| Crystal | Symmetry | Functional | Result |
|---|---|---|---|
| sudburyite (palladium antimonide) | - | r2SCAN meta-GGA | imaginary part of the dielectric constant due to interband transitions at 0.5 eV 47; imaginary part of the dielectric constant due to interband transitions at 0.75 eV 44; imaginary part of the dielectric constant due to interband transitions at 1 eV 33; imaginary part of the dielectric constant due to interband transitions at 1.25 eV 30; imaginary part of the dielectric constant due to interband transitions at 1.5 eV 26; imaginary part of the dielectric constant due to interband transitions at 2 eV 15 |
| Hf1 Ta5 W6 | Immm, orthorhombic | r2SCAN meta-GGA | imaginary part of the dielectric constant due to interband transitions at 3 eV 16; imaginary part of the dielectric constant due to interband transitions at 5 eV 21 |
| Ag2 Au2 Ca3 | Cmmm, orthorhombic | r2SCAN meta-GGA | imaginary part of the dielectric constant due to interband transitions at 0.5 eV 57; imaginary part of the dielectric constant due to interband transitions at 0.75 eV 28; imaginary part of the dielectric constant due to interband transitions at 1 eV 26; imaginary part of the dielectric constant due to interband transitions at 1.25 eV 16; imaginary part of the dielectric constant due to interband transitions at 1.5 eV 11; imaginary part of the dielectric constant due to interband transitions at 2 eV 6.5 |
| B2 Co1 Cr2 | P4/mbm, tetragonal | r2SCAN meta-GGA | imaginary part of the dielectric constant due to interband transitions at 3 eV 18; imaginary part of the dielectric constant due to interband transitions at 5 eV 10 |
| Ga1 Mg6 Rh5 | Immm, orthorhombic | r2SCAN meta-GGA | imaginary part of the dielectric constant due to interband transitions at 0.5 eV 69; imaginary part of the dielectric constant due to interband transitions at 0.75 eV 42; imaginary part of the dielectric constant due to interband transitions at 1 eV 36; imaginary part of the dielectric constant due to interband transitions at 1.25 eV 39; imaginary part of the dielectric constant due to interband transitions at 1.5 eV 30; imaginary part of the dielectric constant due to interband transitions at 2 eV 18 |
| Al3 Ca3 Ge2 Zn1 | P-62m, hexagonal | r2SCAN meta-GGA | imaginary part of the dielectric constant due to interband transitions at 3 eV 18; imaginary part of the dielectric constant due to interband transitions at 5 eV 5.1 |
| Ge2 Mg1 Pt1 | Cmcm, orthorhombic | r2SCAN meta-GGA | imaginary part of the dielectric constant due to interband transitions at 3 eV 16; imaginary part of the dielectric constant due to interband transitions at 5 eV 9.4 |
| Ga1 La1 Mg2 Si1 | I4mm, tetragonal | r2SCAN meta-GGA | imaginary part of the dielectric constant due to interband transitions at 3 eV 14; imaginary part of the dielectric constant due to interband transitions at 5 eV 8.0 |
| Ga1 Pt2 Sb1 | P-6m2, hexagonal | r2SCAN meta-GGA | imaginary part of the dielectric constant due to interband transitions at 3 eV 9.9; imaginary part of the dielectric constant due to interband transitions at 5 eV 9.5 |
| Al2 Au1 Pt1 Zr2 | P-6m2, hexagonal | r2SCAN meta-GGA | imaginary part of the dielectric constant due to interband transitions at 0.5 eV 35; imaginary part of the dielectric constant due to interband transitions at 0.75 eV 25; imaginary part of the dielectric constant due to interband transitions at 1 eV 20; imaginary part of the dielectric constant due to interband transitions at 1.25 eV 19; imaginary part of the dielectric constant due to interband transitions at 1.5 eV 19; imaginary part of the dielectric constant due to interband transitions at 2 eV 23 |
| Ir1 Rh5 Zr2 | Pbam, orthorhombic | r2SCAN meta-GGA | imaginary part of the dielectric constant due to interband transitions at 3 eV 22; imaginary part of the dielectric constant due to interband transitions at 5 eV 11 |
| La2GaSi3 | Pmm2 | r2SCAN meta-GGA | imaginary part of the dielectric constant due to interband transitions at 0.5 eV 61; imaginary part of the dielectric constant due to interband transitions at 0.75 eV 41; imaginary part of the dielectric constant due to interband transitions at 1 eV 36; imaginary part of the dielectric constant due to interband transitions at 1.25 eV 35; imaginary part of the dielectric constant due to interband transitions at 1.5 eV 25; imaginary part of the dielectric constant due to interband transitions at 2 eV 13 |
| Sc2NiGa8 | P4/mmm | r2SCAN meta-GGA | imaginary part of the dielectric constant due to interband transitions at 3 eV 17; imaginary part of the dielectric constant due to interband transitions at 5 eV 8.2 |
| Cu1 Se4 Te1 | P2/c, monoclinic | r2SCAN+rVV10 | imaginary part of the dielectric constant due to interband transitions at 0.5 eV 28; imaginary part of the dielectric constant due to interband transitions at 0.75 eV 15; imaginary part of the dielectric constant due to interband transitions at 1 eV 9.5; imaginary part of the dielectric constant due to interband transitions at 1.25 eV 16; imaginary part of the dielectric constant due to interband transitions at 1.5 eV 18; imaginary part of the dielectric constant due to interband transitions at 2 eV 18 |
| Hf1 In2 Ti1 | P4/mmm, tetragonal | r2SCAN meta-GGA | imaginary part of the dielectric constant due to interband transitions at 3 eV 15; imaginary part of the dielectric constant due to interband transitions at 5 eV 12 |
| Ga1 Mg1 Y1 | P-62m, hexagonal | r2SCAN meta-GGA | imaginary part of the dielectric constant due to interband transitions at 3 eV 12; imaginary part of the dielectric constant due to interband transitions at 5 eV 7.5 |